DFT results

1. Mg5NiIn in P4/mmm, +0.75% (001) biaxial strain: DFT (PBEsol) electronic DOS in a window of about ±0.2 eV centered on the Fermi energy 0.398 states/eV per atom, mean in-plane stress (negative in compression) 0.433 GPa
2. Nb8Re in I4/mmm, P = 16 GPa: r2SCAN meta-GGA electronic DOS in a window of about ±0.2 eV centered on the Fermi energy 0.984 states/eV per atom
3. HfZr2CoNi2Al3 in Amm2, -1% biaxial strain in the (001) plane: optB88-vdW electronic DOS in a window of about ±0.2 eV centered on the Fermi energy 0.685 states/eV per atom
4. TaRh3Co3Al in Amm2, +2.25% shear deformation between [001] and [010]: HSE06 hybrid DFT electronic DOS in a window of about ±0.2 eV centered on the Fermi energy 0.482 states/eV per atom, energy relative to the unstrained structure 2.520 meV per atom, shearing stress 2.800 GPa
5. Ba3GaAlSn2 in Imm2: HISS+SOC electronic DOS in a window of about ±0.2 eV centered on the Fermi energy 0.269 states/eV per atom
6. Pd5Cu4 in I4/mmm, -2% (100) biaxial strain: r2SCAN+SOC electronic DOS in a window of about ±0.2 eV centered on the Fermi energy 0.695 states/eV per atom
7. ferrous telluride (FeTe) in P6_3/mmc: r2SCAN meta-GGA electronic DOS in a window of about ±0.2 eV centered on the Fermi energy 0.870 states/eV per atom, average electron speed at the Fermi level 3.212 10⁵ m/s, spin polarization around the Fermi energy -40.95 %, largest local spin magnetic moment μ_spin 2.882 μB; vs observed: FeTe (P4/nmm): ordered moment 2 μB (for Fe)
8. arsenic(II) sulfide (AsS) in Fm-3m: r2SCAN meta-GGA electronic DOS in a window of about ±0.2 eV centered on the Fermi energy 0.587 states/eV per atom, average electron speed at the Fermi level 12.12 10⁵ m/s
9. Cs2NbI6 in Fm-3m, -2.4% (110) biaxial strain: DFT (PBEsol) (remark: doubtful: a missing or small moment may come from starting with too little spin, or none) electronic DOS in a window of about ±0.2 eV centered on the Fermi energy 0.922 states/eV per atom
10. KNp2Se6 in Immm: r2SCAN meta-GGA electronic DOS in a window of about ±0.2 eV centered on the Fermi energy 0.479 states/eV per atom, spin polarization around the Fermi energy 99.88 %, largest local spin magnetic moment μ_spin 3.417 μB
11. TiRuNi3Al3 in Amm2, ε_[100] = -1.6%, uniaxial: DFT (PBEsol) electronic DOS in a window of about ±0.2 eV centered on the Fermi energy 0.638 states/eV per atom, energy relative to the unstrained structure 2.508 meV per atom, σ_uniaxial (tensile > 0) -3.730 GPa
12. MnCu4In3 in P3m1: DFT (PBEsol) electronic DOS in a window of about ±0.2 eV centered on the Fermi energy 0.411 states/eV per atom, spin polarization around the Fermi energy -15.61 %, largest local spin magnetic moment μ_spin 3.536 μB
13. Pd3S in Cmcm, +3% uniaxial strain along [100], other dimensions held: v2-sregTM electronic DOS in a window of about ±0.2 eV centered on the Fermi energy 0.423 states/eV per atom
14. Ba2PtNi3 in R-3m, uniaxially strained by +2% along [0001], zero transverse strain: HSE06 hybrid DFT electronic DOS in a window of about ±0.2 eV centered on the Fermi energy 0.138 states/eV per atom, energy relative to the unstrained structure 2.857 meV per atom, σ_uniaxial (tensile > 0) 2.352 GPa
15. PbCu3Te2Se2 in Fmm2: rMS-RPBEl electronic DOS in a window of about ±0.2 eV centered on the Fermi energy 0.500 states/eV per atom
16. Fe4Co3 in I4/mmm, P = 4 GPa: DFT (PBEsol) electronic DOS in a window of about ±0.2 eV centered on the Fermi energy 0.768 states/eV per atom, spin polarization around the Fermi energy -60.70 %, largest local spin magnetic moment μ_spin 2.666 μB